Q: What does r2SCAN with HSE06 band edges give for a Cu substitutional on Ga in CuAu-ordered Ga0.5Al0.5As (atomically ordered alloy) (remark: this method missed its lab check on levels)?
A: The 0–0 transition energy for electron capture starting from charge state -1 is 0.96 eV, the structural relaxation energy after a defect of charge -1 captures an electron is 0.12 eV and the emission linewidth at room temperature for electron capture by the -1 charge state is 0.19 eV.

Q: What does optB88-vdW//rev-vdW-DF2 give for the reaction SiFN(CH3)2* → N(CH3)2* + SiF* on Si-terminated MnP-type RhSi(011) (axes b < a < c) (remark: the same calculation in rev-vdW-DF2 missed its lab check)?
A: The activation energy (Ea) relative to the adsorbed reactant state is 0.67 eV.

Task: estimate the PBEsol on HSE06 geometries result for a C substitutional on O neighboring a H interstitial in monoclinic zirconia (charge 0, spin 1/2, on the O site with 3 Zr at a mean 2.09 Å, about C1 symmetry, nucleus: O with 4 Zr at 2.17 to 2.31 Å, 2.91 Å from the atom with the most spin) (remark: this charge is never the stable one).
Answer: ¹⁷O isotropic hyperfine coupling constant -8.18 MHz, axial component of the ¹⁷O hyperfine tensor, (A∥ − A_iso)/2 -3.52 MHz and net spin within the atom's Voronoi cell 0.025 electrons

Q: What does r2SCAN on HSE06 geometries give for an O interstitial in ordered Hf0.5Zr0.5O2 [Pc, no. 7] (polar orthorhombic phase, Hf and Zr in alternate (001) planes, charge -1, spin 1/2, about C1 symmetry, nucleus: Hf with 7 O at 2.06 to 2.22 Å, 2.07 Å from the atom with the most spin) (remark: this charge is never the stable one; the isotropic part lacks core polarization)?
A: The isotropic hyperfine coupling constant of ¹⁷⁷Hf is -10.7 MHz and the ¹⁷⁷Hf anisotropic hyperfine parameter b (A∥ = a + 2b) is -0.42 MHz.

Q: What does r2SCAN+rVV10//rev-vdW-DF2 give for (CH3)3CNH2(ads) on hex. MoSi2(10-11) (Si-term.) (remark: the same calculation in rev-vdW-DF2 missed its lab check on binding energies)?
A: The ΔG of adsorption at 200 °C and a pressure of 10 Pa, harmonic adsorbate model is 0.00 eV, the ΔG of adsorption at 300 °C and a pressure of 10 Pa, harmonic adsorbate model is 0.27 eV and the ΔG of adsorption at 400 °C and a pressure of 10 Pa, harmonic adsorbate model is 0.54 eV.

Q: What does DFT (r2SCAN) give for Zn-Zr co-doped wurtzite GaN with 4.17% Zn and 4.17% Zr on the cation sites (no applied stress, one quasirandom Ga44Zn2Zr2N48 supercell, lowest-energy route found for polarity inversion of 48 f.u., path unconstrained) (remark: not checked against measurements)?
A: The polarization switching barrier is 109.8 meV per formula unit.

Q: What does r2SCAN+rVV10 give for ZrO2 (polar orthorhombic, Pca2_1) with Al on 6.25% of cation sites and O-site vacancies of which 1.56% of O sites are compensating and 3.12% uncompensated (cell relaxed to zero stress, single Zr30Al2O61 SQS, all units switched together via the tetragonal structure) (remark: not checked against measurements)?
A: The polarization switching barrier is 73.6 meV per formula unit, the energy difference between the reversed and initial states at fixed dopant positions is 72.3 meV per formula unit and the ½ΔP on switching, c-axis component is 48.8 μC cm⁻².

Task: estimate the rev-vdW-DF2 on r2SCAN+rVV10 geometries result for one H2 molecule in amorphous organosilicate dielectric (SiCOH) containing one -CH3 group per silicon atom (simulated as Si22C22O33H66) (closest guest–host pair H···H at 2.20 Å, in one cell's bottleneck centred 1.74 Å from the nearest atom of the glass without the guest) (remark: not checked against measurements; the glass is a bond-switching model).
Answer: permeation barrier (highest point on the lowest-barrier path through the glass, relative to the free gas) 0.09 eV and energy barrier for diffusion along the easiest path through the glass (highest point minus lowest-energy site) 0.20 eV